First-principles data

r²SCAN predicts that Mg2CuAlTe4 (I-42m) has an elastic Debye temperature of 216.2 K. SevenNet-0 (machine-learned potential) gives WCo2Ni (P4/mmm) a bulk modulus of 263 GPa. r2SCAN+D3(BJ) predicts that C6H4ClN3 (P-1) (under an applied pressure of 1.5 GPa) has a calculated smallest direct gap of 2.966 eV. r2SCAN+D3(BJ) gives Sc4Sb2Se9 (Cm) a formation energy of -1.38 eV/atom.